Calculated properties

MnNiP2S6 in C2, #5 / vdW-DF-cx (remark: doubtful: the gap is so narrow that the bands may be inverted) / effective mass of electrons 1.05 mₑ
ordered Ge1.5Sn1.5N4 in R-3m, #166 / DFT (PBEsol) / average volume per atom 11.6 A^3/atom
Zn5S4Se in I-4m2 / PBE0 / computed bandgap 3.72 eV
ScCuMn2S4 in P4/mmm, #123, 2 GPa / DFT (PBE) / net magnetization 0.31 Bohr magnetons per atom
Be2ZnF6 in C222, #21, (001) biaxial strain, ε = +1.6% / HSE06@PBE / computed bandgap 8.40 eV
Co3Sn3Si in Cm, #8 / DFT (PBEsol) / near-Fermi-level density of states (DOS, window half-width ≈ 0.2 eV) 0.614 states/eV per atom
Th2Zn in I4/mcm, #140 / PET-OMat-S (machine-learned potential) / bulk modulus B0 67 GPa
ordered InP0.5As0.5 in R-3m, #166 / DFT (PBEsol) / c13 62.46 GPa / c33 107.3 GPa / c44 45.64 GPa / direction-averaged Drude plasma frequency 6.708 eV / unscreened plasma energy in the basal plane 6.657 eV / intraband plasma frequency ωp (E ∥ c) 6.810 eV
CaLaAuSi3 in Amm2, #38 / DFT-LDA / average volume per atom 20.9 A^3/atom
Ti5AlSiC3 in R3m / vdW-DF-C09 / average volume per atom 12.6 A^3/atom
ordered Sn0.25Si0.75 in P-4m2, #115, (110) biaxial strain, ε = +2% / DFT (PBE) / lowest zone-center optical phonon frequency (negative if imaginary) 102.0 cm⁻¹
titanium orthosilicate in Cmmm, #65 / WC / computed minimum direct band gap 1.008 eV
ordered Si0.5Ge0.5 in Imm2, #44 / DFT (PBE) / average volume per atom 21.9 A^3/atom
HfZr2TiO8 in P-42m, #111, (001) biaxial strain, ε = +0.75% / PET-OMat-S+D3(BJ) (machine-learned potential) / strain energy per atom 1.536 meV atom⁻¹ / average in-plane stress (tensile positive) 2.944 GPa
FeTe in F-43m / LAK (remark: not the ground state) / net magnetization 1.86 Bohr magnetons per atom
MnFePtNi in Pmmm, #47 / revPBE (remark: not the ground state) / near-Fermi-level density of states (DOS, window half-width ≈ 0.2 eV) 1.155 states/eV per atom / spin polarisation near the Fermi level 7.34 % / largest atomic spin magnetic moment 2.966 μB
CdZnPt2F12 in P-1, #2, (001) biaxial strain, ε = -3% / DFT (PBE) (remark: doubtful) / mh* (harmonic average over directions) 3.322 mₑ
YBiSbO4Br in I4/mmm, #139, +1.5% biaxial strain parallel to (001), zero out-of-plane strain / PET-OMat-S (machine-learned potential) / lowest zone-center optical phonon frequency (negative if imaginary) 48.24 cm⁻¹
BiGa2N3 in P3m1, #156, lattice fixed to that of InGa2N3 / DFT (r2SCAN) / computed bandgap 0.00 eV
lanthanum(III) oxide in P6/mmm, #191 / PBE+D3 / computed bandgap 1.61 eV; vs lab value: La2O3 (P-3m1): band gap 6.0 eV (indirect, approximate)
YInN2 in P4/nmm, on the lattice of ScInN2 / DFT (PBE) / mean nearest-neighbour distance 2.266 Å / average of the 6 shortest interatomic distances from the Y site 2.319 Å
ordered AlP0.5Sb0.5 in R3m, #160, 4 GPa / DFT (r2SCAN) / average volume per atom 23.5 A^3/atom
CsBe2BO3F2 in R32, #155 / DFT (PBE) / lowest zone-center optical phonon frequency (negative if imaginary) 66.42 cm⁻¹ / mean high-frequency relative permittivity 2.274 / long-wavelength index of refraction (isotropic average) 1.508 / birefringence n∥ − n⊥ relative to the optic axis -0.067; vs lab value: size of the birefringence 0.058 (at 1014 nm)
Mg3SeTe2 in C2/m, #12 / DFT-LDA / E_f -0.91 eV per atom